First-principles data

Sc2InAlN4 (Pm), +1% biaxial strain in the (010) plane
functional: evGW@r²SCAN
calculated band gap: 3.1 eV